Crystal & Symmetry & Method & Formation enthalpy [eV per atom] \\
\hline
tetragonal NbAl$_3$ & I4/mmm, No. 139 & optB86b-vdW on r²SCAN geometries & -0.4 \\